When Ni2SnPbO6 in R3 is calculated with HISS (remark: doubtful: the cell and its end members may not have kept one structure), the energy of mixing ΔE_mix (reference states: NiSnO3 and NiPbO3, both in space group R-3) is -122.9 meV atom⁻¹.